Computed values

r2SCAN predicts that substitutional Hf (Hf_Zr) in Zr in P6_3/mmc, #194 has a magnetic moment on the Hf atom of 0 Bohr magnetons, a relaxation volume of -1.2 Å^3 and a shortest Hf-Zr interatomic distance of 3.17 Å.